First-principles data

| Crystal | Symmetry | Case | Theory | Result |
|---|---|---|---|---|
| MgCu2O4 | I41/a | at 6 GPa | PBE | cell length a 5.358 angstrom; lattice parameter c 9.324 angstrom; D_calc 5.344 g/cc; average distance from each atom to its closest neighbor 1.881 angstrom; minimum first-shell coordination distance d_min of Mg 2.174 angstrom; longest Mg bond length in the first coordination shell 2.313 angstrom |
| Sm2Cr2Pt7Al16 | Immm | - | PBE | cell length a 4.107 angstrom; lattice constant b 12.18 angstrom; lattice parameter c 18.45 angstrom |
| ordered Ga0.5Al0.5Sb | R3m | -2.25% uniaxial strain along [0001] | PBEsol | cell length a 4.366 angstrom; lattice parameter c 20.79 angstrom; D_calc 4.939 g/cc; average distance from each atom to its closest neighbor 2.633 angstrom; minimum first-shell coordination distance d_min of Ga 2.624 angstrom; longest Ga bond length in the first coordination shell 2.653 angstrom |
| Eu3Pd4As4 | Pmmm | - | PBE+U | cell length a 4.294 angstrom; lattice constant b 4.384 angstrom; lattice parameter c 12.73 angstrom |